First-principles data

| Compound | Symmetry | Method | Result | experiment |
|---|---|---|---|---|
| YbCs2I2F2 | I4/mmm, #139 | r2SCAN+rVV10 | density 5.58 g/cm³; energy above competing phases 184 meV/atom; cohesive energy 3.80 eV/atom | - |
| CuTi3C2 MAX phase | - | r²SCAN | density 5.32 g/cm³; energy above competing phases 94 meV/atom; cohesive energy 6.19 eV/atom; states at Fermi level 0.61 per eV per atom | - |
| Rb2BaH4 | I-42d | r2SCAN+rVV10 | density 3.54 g/cm³; energy above competing phases 24 meV/atom; cohesive energy 2.31 eV/atom | - |
| KTl2InCl4 | I4/mmm | r2SCAN+rVV10 | density 5.44 g/cm³; energy above competing phases 40 meV/atom; cohesive energy 3.10 eV/atom | - |
| CaCu5Sb | P21/m | r²SCAN | density 6.99 g/cm³; energy above competing phases 95 meV/atom; cohesive energy 3.69 eV/atom; states at Fermi level 0.22 per eV per atom | - |
| PdBaTeO6 | P312, #149 | r2SCAN+rVV10 | density 5.70 g/cm³; energy above competing phases -56 meV/atom; cohesive energy 4.48 eV/atom | - |
| rock salt CrN | - | r²SCAN | density 6.17 g/cm³; energy above competing phases -321 meV/atom; cohesive energy 5.00 eV/atom | density = 6.1 g/cm³ (NaCl type, X-ray density, X-ray powder diffraction), cohesive energy = 5.14 eV per atom (NaCl type) |
| Ba2Pt2H | P-6m2 | r²SCAN | density 8.18 g/cm³; energy above competing phases 45 meV/atom; cohesive energy 4.33 eV/atom; states at Fermi level 0.40 per eV per atom | - |
| ZnBa4N3F | I4mm, #107 | r2SCAN+rVV10 | density 5.64 g/cm³; energy above competing phases 69 meV/atom; cohesive energy 4.07 eV/atom | - |
| Al5Y2C5 | R3m, #160 | r²SCAN | density 4.07 g/cm³; energy above competing phases 29 meV/atom; cohesive energy 5.77 eV/atom; states at Fermi level 0.14 per eV per atom | - |
| Pt3Hf | P6_3/mmc, #194 | r²SCAN | density 19.70 g/cm³; cohesive energy 6.97 eV/atom; states at Fermi level 0.151 per eV per atom | - |
| MgBaH4 | Cmcm, #63 | r²SCAN | density 3.40 g/cm³; energy above competing phases 5 meV/atom; cohesive energy 2.69 eV/atom | - |
| ZnAl2Rh2O7 | P-1 | r²SCAN | density 5.88 g/cm³; energy above competing phases 104 meV/atom; cohesive energy 5.24 eV/atom | - |
| BiPbRbF6 | Cmcm, #63 | r²SCAN | density 6.50 g/cm³; energy above competing phases 26 meV/atom; cohesive energy 3.91 eV/atom | - |
| Sn4Ir4Cs3 | I-43m, #217 | r2SCAN+rVV10 | density 9.50 g/cm³; cohesive energy 4.22 eV/atom; states at Fermi level 0.495 per eV per atom | - |
| ZrPbSi2O8 | Pmma, #51 | r²SCAN | density 5.93 g/cm³; energy above competing phases 62 meV/atom; cohesive energy 6.03 eV/atom | - |
| PtCa4O6 | C2/m, #12 | r²SCAN | density 4.83 g/cm³; cohesive energy 5.38 eV/atom | - |
| LiPtSn2 | Fm-3m | r²SCAN | density 9.65 g/cm³; energy above competing phases 219 meV/atom; cohesive energy 3.77 eV/atom; states at Fermi level 0.43 per eV per atom | - |
| Na2MgCl4 | Pbam | r²SCAN | density 2.27 g/cm³; energy above competing phases 8 meV/atom; cohesive energy 3.42 eV/atom | - |
| Fe2Y2Br | P-6m2, #187 | PBE | density 5.56 g/cm³; energy above competing phases -56 meV/atom; cohesive energy 4.54 eV/atom; states at Fermi level 0.67 per eV per atom | - |
| RhThC2 | Amm2, #38 | PBEsol | density 10.56 g/cm³; states at Fermi level 0.57 per eV per atom | - |
| Y2CsTe3 | P-3m1, #164 | PBE | density 5.33 g/cm³; energy above competing phases 10 meV/atom; cohesive energy 4.11 eV/atom; states at Fermi level 0.31 per eV per atom | - |
| Na2CO3 | C2/m, #12 | r²SCAN | density 2.63 g/cm³; energy above competing phases -233 meV/atom; cohesive energy 4.92 eV/atom | density = 2.5 g/cm³ (298 K), cohesive energy = 2809.5 kJ/mol, or 4.8531 eV per atom (298 K) |
| RuCaSi | P4/nmm, #129 | PBE | density 4.62 g/cm³; energy above competing phases -55 meV/atom; cohesive energy 5.06 eV/atom; states at Fermi level 0.35 per eV per atom | - |
| HfH2P2O6 | P-3, #147 | r2SCAN+rVV10 | density 4.19 g/cm³; energy above competing phases -20 meV/atom; cohesive energy 5.59 eV/atom | - |
| Co2MgGe2 | I4/mmm, #139 | r²SCAN | density 6.49 g/cm³; energy above competing phases 84 meV/atom; cohesive energy 3.87 eV/atom; states at Fermi level 0.38 per eV per atom | - |
| YLiCs2F6 | Fm-3m, #225 | r²SCAN | density 4.64 g/cm³; energy above competing phases 26 meV/atom; cohesive energy 4.82 eV/atom | - |
| PtPdZr | I4mm, #107 | r2SCAN+rVV10 | density 12.66 g/cm³; energy above competing phases 69 meV/atom; cohesive energy 6.44 eV/atom; states at Fermi level 0.51 per eV per atom | - |
| Ni3Gd5 | P6_3/mcm, #193 | r²SCAN | density 8.60 g/cm³; energy above competing phases 73 meV/atom; cohesive energy 4.43 eV/atom; states at Fermi level 0.89 per eV per atom | - |
| LiHf2 | P-3m1 | r2SCAN+rVV10 | density 9.18 g/cm³; energy above competing phases 40 meV/atom; cohesive energy 4.96 eV/atom; states at Fermi level 0.58 per eV per atom | - |
| Cs4LiSiO4 | I-4 | PBE | density 2.25 g/cm³; energy above competing phases 2 meV/atom; cohesive energy 3.99 eV/atom; states at Fermi level 0.18 per eV per atom | - |
| Ca3H2F4 | P-3m1 | r2SCAN+rVV10 | density 2.77 g/cm³; energy above competing phases 17 meV/atom; cohesive energy 4.73 eV/atom | - |